DFT results

compound; system; functional; remark; result
a-Si3N4 with 4.3 NH2/nm² and 4.3 NH/nm²; "reaction N-H* + Ru(EtCp)(NC4H4) → N-Ru(EtCp)* + pyrrole (Ru(EtCp)(NC4H4) = (ethylcyclopentadienyl)(pyrrolyl)ruthenium) at a full inhibitor layer of acetic acid (bound by AcOH + NH2* → C2H3O2* + NH3; 4.3 per nm²), less one molecule per cell,, in-plane cell area 1.16 nm²"; r²SCAN+rVV10; "one patch of a glass that a learned potential made; the slab has a lower form"; "reacting H-N distance at the transition state (shortest of 4) 1.02 Å; reacting H-N distance at the transition state (longest of 4) 2.40 Å; reacting Ru-N distance at the transition state (shorter of two) 2.23 Å; reacting Ru-N distance at the transition state (longer of two) 3.27 Å; reacting Ru-C distance at the transition state (shortest of 4) 2.45 Å; reacting Ru-C distance at the transition state (longest of 4) 4.03 Å"
O-terminated TiN(111) with 1 ML O on the sites of the next N layer and H on 1/3 of the O atoms; "reaction O-H* + Hf(NMe2)4 → O-Hf(NMe2)3* + HNMe2 (Hf(NMe2)4 = tetrakis(dimethylamido)hafnium) at a full inhibitor layer of trimethoxy(propyl)silane (bound by Si(nPr)(OMe)3 + H* → SiC5H13O2* + CH4O; 1.8 per nm²), in-plane cell area 1.62 nm²"; r²SCAN+rVV10; an unconfirmed saddle; "reacting H-N distance at the transition state 1.02 Å; reacting Hf-O distance at the transition state 2.33 Å; reacting O-H distance at the transition state 2.29 Å; reacting Hf-N distance at the transition state 2.35 Å"
Ru(0001) surface covered by disordered RuO2 with 3.8 OH/nm² (Ru native-oxide model); "reaction O-H* + Hf(NMe2)4 → O-Hf(NMe2)3* + HNMe2 (Hf(NMe2)4 = tetrakis(dimethylamido)hafnium) at a full inhibitor layer of (dimethylamino)trimethylsilane (bound by SiMe3(NMe2) + H* → SiC3H9* + C2H7N; 2.5 per nm²), in-plane cell area 1.57 nm²"; r²SCAN+rVV10; "a surface atom is drawn up, over an unknown barrier; its electronic state is in doubt; one patch of a glass that a learned potential made"; "reacting H-N distance at the transition state 1.62 Å; reacting Hf-O distance at the transition state 2.21 Å; reacting O-H distance at the transition state 1.05 Å; reacting Hf-N distance at the transition state 2.22 Å"
amorphous SiO2 with 4.1 OH/nm²; "reaction O-H* + Hf(NMe2)4 → O-Hf(NMe2)3* + HNMe2 (Hf(NMe2)4 = tetrakis(dimethylamido)hafnium) at a full inhibitor layer of bis(dimethylamino)dimethylsilane (bound by SiMe2(NMe2)2 + H* → SiC4H12N* + C2H7N; 2.1 per nm²), in-plane cell area 1.45 nm²"; r²SCAN+rVV10; "one patch of a glass that a learned potential made; the slab has a lower form"; "reacting H-N distance at the transition state 1.27 Å; reacting Hf-O distance at the transition state 3.63 Å; reacting O-H distance at the transition state 1.21 Å; reacting Hf-N distance at the transition state 2.16 Å"